PdSe$_2$ in Pa-3 (uniaxial strain ∥ [010]: +2%) was studied in TM, where its strain energy equals 0.547 meV per atom and its σ$_{uniaxial}$ (tensile > 0) equals 0.468 GPa.

Ga2SeTe2 in Imm2 (+0.75% uniaxial strain along [100]) was studied in r²SCAN, where its strain energy equals 0.369 meV per atom and its σ$_{uniaxial}$ (tensile > 0) equals 0.502 GPa.

Within GGA-PBEsol, TaV$_5$Rh$_2$ in P-4m2 (under biaxial strain of +2% in the (001) plane) is found to have a strain energy of 15.63 meV per atom and an average in-plane stress (σ$_{xx}$ + σ$_{yy}$)/2 (tensile > 0) of 9.041 GPa.

Within SevenNet-l3i5+D3(BJ) (machine-learned potential), Hg3ZnS2Te2 in P3m1 (+1.2% biaxial strain in the (0001) plane) is found to have a strain energy of 1.687 meV per atom and an average in-plane stress (σ$_{xx}$ + σ$_{yy}$)/2 (tensile > 0) of 0.785 GPa.